Calculated properties

1. bare W(110), reaction MoF6 → MoF5* + F* at a full inhibitor layer of acetic acid (bound by AcOH → C2H3O2* + ½ H2; 7.4 per nm²), 1.48 nm² cell: r2SCAN+rVV10 (remark: not checked against measurements; the inhibitors move aside, over an unknown barrier) reaction energy with the products still adsorbed, referenced to the separated reactants -0.55 eV
2. the reaction H2O* → OH* + H* on Al-terminated γ-TiAl(110): optB88-vdW//rev-vdW-DF2 (remark: not checked against measurements) reaction energy with each species adsorbed separately -1.36 eV
3. surface reaction CH2CHCHCH2(ads) + O(ads) → CH2CHCCH2(ads) + OH(ads) on Ir(111): RPBE//rev-vdW-DF2 (remark: not checked against measurements) reaction energy with each species adsorbed separately -0.07 eV
4. the reaction NHN* → N2* + H* on Ni(111): optB88-vdW//rev-vdW-DF2 (remark: not checked against measurements) reaction energy with each species adsorbed separately -1.14 eV
5. the reaction CH2C(CH2)CHO* + O* → CH2C(CH2)CO* + OH* on Ru(0001): rev-vdW-DF2 (remark: not checked against measurements) reaction energy with each species adsorbed separately 0.55 eV
6. Si0.5Ge0.5(100) 2×1 with a single H bonded to each dimer atom, etch step (*Ge)2(*SiH)GeH + I(g) → (*Ge)2(*SiH)Ge• + HI(g) (I• taking H), 1.22 nm² slab cell: rev-vdW-DF2//r2SCAN+rVV10 (remark: not checked against measurements; one random arrangement of the alloy; without the halogen atom's spin-orbit coupling) reaction energy from the separated reactants to the separated products -0.36 eV
7. amorphous Si3N4 surface with 4.3 NH2 nm⁻² and 4.3 NH nm⁻², reaction N-H* + TaCl5 → N-TaCl4* + HCl, in-plane cell area 1.16 nm²: optB88-vdW//r2SCAN+rVV10 (remark: not checked against measurements; its edge-sharing tetrahedra may be unusually reactive; one patch of a glass that a learned potential made; the adsorbed by-product has given its proton to another atom; the slab has a lower form) reaction energy with the products still adsorbed, referenced to the separated reactants -1.54 eV, reaction energy for desorption of the gaseous product 0.81 eV
8. otherwise H-terminated 4H-SiC(000-1) with bilayer steps, reaction F* + H* → HF(g) (recombinative desorption) at an atom of a step's edge and a top atom bonded to it (Si-F and C-H), in-plane supercell area 2.62 nm²: HSE06-D3(BJ)//r2SCAN+rVV10 (remark: not checked against measurements) overall reaction energy, products separated 4.34 eV, ΔE_rxn (adsorbed products, before desorption) 4.02 eV, energy cost of desorbing the gaseous product from the surface 0.32 eV
9. reaction Mo(C6H6)* + O* → Mo(cyclo[CCHCHCHCHCH])* + OH* on Mo(321): rev-vdW-DF2 (remark: this method puts whole depositions too far uphill) reaction energy with each species adsorbed separately 0.41 eV
10. SiOCH, modeled as methylated amorphous SiO2 with 2.8 Si-CH3 and 1.4 OH per nm², reaction O-H* + Al(iBu)3 → O-Al(iBu)2* + isobutane (Al(iBu)3 = triisobutylaluminium), in-plane cell area 1.45 nm²: r2SCAN+rVV10 (remark: not checked against measurements; one patch of a glass that a learned potential made; the slab may have a lower form) reaction energy with the products still adsorbed, referenced to the separated reactants -2.76 eV, reaction energy from the separated reactants to the separated products -2.38 eV, reaction energy for desorption of the gaseous product 0.38 eV
11. dissociation of adsorbed SiH2Br into SiHBr* and H* on Si-terminated Mo3Si(110): r2SCAN+rVV10//rev-vdW-DF2 (remark: not checked against measurements) reaction energy with each species adsorbed separately 0.04 eV
12. reaction Cu(hfac)* → Cu* + hfac* on Al-terminated θ-CuAl2(001), hfac: hexafluoroacetylacetonate: RPBE//rev-vdW-DF2 (remark: this method puts whole depositions too far uphill; the surface itself rearranges) reaction energy with each species adsorbed separately -0.18 eV
13. reaction Ti(CH3)2(Cp)* → Ti(CH3)2* + (Cp)* on Si-terminated C54-TiSi2(111): r2SCAN+rVV10//rev-vdW-DF2 (remark: this method puts whole depositions too far uphill; the surface itself rearranges) reaction energy with each species adsorbed separately 0.51 eV
14. the reaction Al(N(CH3)2)3F* → Al(N(CH3)2)3* + F* on Al/Ir-terminated IrAl(110): rev-vdW-DF2 (remark: this method puts whole depositions too far uphill) reaction energy with each species adsorbed separately 0.47 eV
15. NiSi(010) surface step SiF2I(ad) → SiF2(ad) + I(ad) (Ni/Si-terminated, cell edges b < a < c): r2SCAN+rVV10//rev-vdW-DF2 (remark: not checked against measurements) reaction energy with each species adsorbed separately -0.68 eV
16. Si(001)-(2×1):H surface with SB steps of the nonrebonded type, bare only at the reaction site, reaction SnCl4(g) → SnCl3* + Cl* (dissociative adsorption) at two neighbouring atoms of a step's edge (bare Si and bare Si), in-plane supercell area 4.73 nm²: rev-vdW-DF2//r2SCAN+rVV10 (remark: not checked against measurements) reaction energy at the most stable site found, from separated reactants to product -3.08 eV
17. reaction Rh(acac)* + O* → Rh(CH3C(O)CHC(CH2)O)* + OH* on Rh(211), acac: acetylacetonate: RPBE//rev-vdW-DF2 (remark: this method puts whole depositions too far uphill) reaction energy with each species adsorbed separately -0.43 eV
18. reaction cyclo[C(CH)CCHCHCH]* → cyclo[CCCHCHCH]* + CH* on Al/Sc-terminated Al3Sc(111): r2SCAN+rVV10//rev-vdW-DF2 (remark: not checked against measurements) reaction energy with each species adsorbed separately 0.04 eV
19. formation of NH2NH* and H* from N2H4* on the Mo/N-terminated β-Mo2N(001) slab: r2SCAN+rVV10//rev-vdW-DF2 (remark: not checked against measurements) reaction energy with each species adsorbed separately -0.67 eV
20. amorphous Al2O3 with 7.2 OH per nm², reaction O-H* + MoCl5 → O-MoCl4* + HCl at a full inhibitor layer of CF3C2H4SH (bound by CF3C2H4SH + OH* → C3H4SF3* + H2O; 2.7 per nm²), less one molecule per cell,, 1.11 nm² cell: r2SCAN+rVV10 (remark: not checked against measurements; one patch of a glass that a learned potential made; the slab has a lower form) reaction energy with the products still adsorbed, referenced to the separated reactants -1.05 eV, reaction energy from the separated reactants to the separated products -0.65 eV
21. Si2N2O glass, reaction Si-N + H2 → Si-H + H-N of one molecule with one Si-N bond, single representative site, d(Si–N) = 1.69 Å, attacked Si coordination: 1 O + 3 N, leaving N coordination: 3 Si, ∠Si–N–Si = 90° and 156° to the breaking bond: r2SCAN on r2SCAN+rVV10 geometries (remark: the same calculation in r2SCAN+rVV10 missed its lab check on reaction energies; a learned potential made the glass; the attacked bond doesn't fully break) reaction energy relative to the gas-phase molecule and the pristine glass (negative = exothermic) 2.28 eV
22. elementary step Al(CH3CH(CH2)CH3)3Cl* + Rh(CO)2* → Al(CH3CH(CH2)CH3)2Cl* + Rh(CH3CH(CH2)CH3)(CO)2* on the mixed Al/Rh termination of RhAl(110): rev-vdW-DF2 (remark: this method puts whole depositions too far uphill; an adsorbate has partly split) reaction energy with each species adsorbed separately -0.75 eV
23. the reaction MoF5* + SiH3* → MoF4* + SiH3F* on Si-terminated hexagonal MoSi2(10-11): optB88-vdW//rev-vdW-DF2 (remark: this method puts whole depositions too far uphill; the surface itself rearranges) reaction energy with each species adsorbed separately -0.02 eV
24. native copper oxide modeled as Cu2O(100) with 5.6 bridging OH nm⁻², reaction O-H* + Ru(EtCp)2 → O-Ru(EtCp)* + EtCpH (Ru(EtCp)2 = bis(ethylcyclopentadienyl)ruthenium), in-plane cell area 1.43 nm²: optB88-vdW//r2SCAN+rVV10 (remark: not checked against measurements) reaction energy with the products still adsorbed, referenced to the separated reactants 0.25 eV, reaction energy from the separated reactants to the separated products 1.30 eV, reaction energy between isolated reactants and isolated products, surface annealed 1.10 eV, reaction energy for desorption of the gaseous product 1.05 eV
25. clean (111) surface of copper, reaction HfCl4 → HfCl3* + Cl* at a full inhibitor layer of hexafluoroacetylacetone (enol) (bound by Hhfac → C5HO2F6* + ½ H2; 2.7 per nm²), in-plane cell area 1.48 nm²: optB88-vdW//r2SCAN+rVV10 (remark: not checked against measurements; the inhibitors move aside, over an unknown barrier) reaction energy with the products still adsorbed, referenced to the separated reactants -1.40 eV
26. otherwise H-covered Ge(001)-2×1, with one B atom as the first atom's partner in its dimer, reaction Cl* + H* → HCl(g) (recombinative desorption) at neighbouring atoms of two dimers in one row (Ge-Cl and Ge-H), no H on B, 2.56 nm² cell: HSE06-D3(BJ)//r2SCAN+rVV10 with a ωB97M-V cluster correction (remark: not checked against measurements) overall reaction energy, products separated 2.44 eV
27. surface reaction PH2* → PH* + H* on the Si-terminated MnP-type RhSi(011) surface (axes b < a < c): optB88-vdW//rev-vdW-DF2 (remark: not checked against measurements) reaction energy with each species adsorbed separately -0.21 eV
28. dissociation of adsorbed TiCl2 into TiCl* and Cl* on Al-terminated Al3Ti(110): r2SCAN+rVV10//rev-vdW-DF2 (remark: this method puts whole depositions too far uphill) reaction energy with each species adsorbed separately 0.57 eV
29. amorphous HfO2 with 6.7 OH per nm², reaction C4H9S* + H2O → BuSH + OH* at a full inhibitor layer of butanethiol (bound by BuSH + OH* → C4H9S* + H2O; 3.3 per nm²), 1.19 nm² cell: optB88-vdW//r2SCAN+rVV10 (remark: r2SCAN+rVV10 missed its lab check on layers' densities and losses; one patch of a glass that a learned potential made) reaction energy from the separated reactants to the separated products 0.39 eV
30. hydrogen-free silicon oxycarbide glass with 9 atomic percent carbon (simulated as Si42C10O64), reaction Si-O + NH3 → Si-NH2 + H-O of one molecule with one Si-O bond, site-averaged over 3 representative bonds: r2SCAN on r2SCAN+rVV10 geometries (remark: the same calculation in r2SCAN+rVV10 missed its lab check on reaction energies; the glass is a bond-switching model; at some sites the attacked bond doesn't fully break) reaction energy relative to the gas-phase molecule and the pristine glass (negative = exothermic) 1.14 eV
31. dissociation of adsorbed CH3NH into CH3N* and H* on Si-terminated NbSi2(10-12): rev-vdW-DF2 (remark: not checked against measurements) reaction energy with each species adsorbed separately -0.18 eV
32. CH2CH* dissociation to C2H2* + H* over ε-TaN(10-11) with N termination: r2SCAN+rVV10//rev-vdW-DF2 (remark: not checked against measurements) reaction energy with each species adsorbed separately -0.91 eV